DFT results

monoclinic Ba$_3$Ti$_4$O$_9$ (space group C2, No. 5) by r2SCAN+U => number of 5p electrons per barium atom in filled states 5.8, occupied Ba 5p band center relative to the valence band maximum -13.49 eV, number of 3d electrons per titanium atom in filled states 2.2, occupied Ti 3d band center relative to the valence band maximum -3.47 eV, number of 2p electrons per oxygen atom in filled states 5.1, occupied O 2p band center relative to the valence band maximum -4.75 eV
triclinic Ba$_2$CuMgNi$_2$F$_{14}$ (space group P$\bar{1}$, No. 2) by r2SCAN+U => number of 2p electrons per fluorine atom in filled states 5.7, centre of gravity of the occupied F 2p states with respect to the Fermi energy -3.08 eV
tetragonal Zn$_2$GeSe$_4$ (space group I$\bar{4}$, No. 82) by r2SCAN meta-GGA => number of 3d electrons per zinc atom in filled states 10, occupied Zn 3d band center relative to the valence band maximum -6.47 eV, number of 4s electrons per germanium atom in filled states 1.3, occupied Ge 4s band center relative to the valence band maximum -9.63 eV, number of 4p electrons per germanium atom in filled states 2.2, number of 4p electrons per selenium atom in filled states 4.7
triclinic Pt$_5$Cu$_6$ (space group P1, No. 1) by r2SCAN meta-GGA => number of 5d electrons per platinum atom in filled states 9.1, centre of gravity of the occupied Pt 5d states with respect to the Fermi energy -3.22 eV, number of 3d electrons per copper atom in filled states 9.7, centre of gravity of the occupied Cu 3d states with respect to the Fermi energy -2.47 eV
Ta4Nb5V (space group P4/mmm) by r2SCAN meta-GGA => number of 5d electrons per tantalum atom in filled states 4.0, centre of gravity of the occupied Ta 5d states with respect to the Fermi energy -1.66 eV, number of 4d electrons per niobium atom in filled states 4.3, centre of gravity of the occupied Nb 4d states with respect to the Fermi energy -1.77 eV, number of 3d electrons per vanadium atom in filled states 3.8, centre of gravity of the occupied V 3d states with respect to the Fermi energy -1.59 eV
Ti3Fe3Ge2Si (space group P-62m) by r2SCAN meta-GGA => number of 3d electrons per titanium atom in filled states 3.0, centre of gravity of the occupied Ti 3d states with respect to the Fermi energy -1.98 eV, number of 3d electrons per iron atom in filled states 6.9, centre of gravity of the occupied Fe 3d states with respect to the Fermi energy -2.29 eV, number of 4s electrons per germanium atom in filled states 1.4, centre of gravity of the occupied Ge 4s states with respect to the Fermi energy -9.51 eV
RhBO3 (space group R-3c) by r2SCAN meta-GGA => number of 4d electrons per rhodium atom in filled states 7.3, occupied Rh 4d band center relative to the valence band maximum -2.35 eV, number of 2p electrons per boron atom in filled states 1.0, occupied B 2p band center relative to the valence band maximum -6.48 eV, number of 2p electrons per oxygen atom in filled states 4.9, occupied O 2p band center relative to the valence band maximum -5.12 eV
Cu3TeS4 (space group Pmn21) by r2SCAN meta-GGA => number of 3d electrons per copper atom in filled states 9.6, centre of gravity of the occupied Cu 3d states with respect to the Fermi energy -2.44 eV, number of 5s electrons per tellurium atom in filled states 1.9, centre of gravity of the occupied Te 5s states with respect to the Fermi energy -11.98 eV, number of 5p electrons per tellurium atom in filled states 3.2, number of 3p electrons per sulfur atom in filled states 4.7
tetragonal Na$_5$Nd$_4$Ge$_4$O$_{16}$F (space group I$\bar{4}$, No. 82) by r2SCAN meta-GGA => number of 5d electrons per neodymium atom in filled states 1.2, occupied Nd 5d band center relative to the valence band maximum -2.36 eV, number of 4s electrons per germanium atom in filled states 0.6, occupied Ge 4s band center relative to the valence band maximum -6.14 eV, number of 4p electrons per germanium atom in filled states 1.0, occupied Ge 4p band center relative to the valence band maximum -3.27 eV
orthorhombic Sc$_6$Cu$_2$Zn (space group Immm, No. 71) by r2SCAN meta-GGA => number of 3d electrons per scandium atom in filled states 1.9, centre of gravity of the occupied Sc 3d states with respect to the Fermi energy -1.19 eV, number of 3d electrons per copper atom in filled states 9.7, centre of gravity of the occupied Cu 3d states with respect to the Fermi energy -3.65 eV, number of 3d electrons per zinc atom in filled states 9.9, centre of gravity of the occupied Zn 3d states with respect to the Fermi energy -7.00 eV
LaCu2Al5 (space group Immm) by r2SCAN meta-GGA => number of 3p electrons per aluminum atom in filled states 2.3, centre of gravity of the occupied Al 3p states with respect to the Fermi energy -3.72 eV
hexagonal Y$_3$Mg$_3$AuZn$_2$ (space group P$\bar{6}$2m, No. 189) by r2SCAN meta-GGA => number of 4d electrons per yttrium atom in filled states 2.5, centre of gravity of the occupied Y 4d states with respect to the Fermi energy -1.43 eV, number of 5d electrons per gold atom in filled states 9.7, centre of gravity of the occupied Au 5d states with respect to the Fermi energy -5.10 eV, number of 3d electrons per zinc atom in filled states 9.9, centre of gravity of the occupied Zn 3d states with respect to the Fermi energy -7.07 eV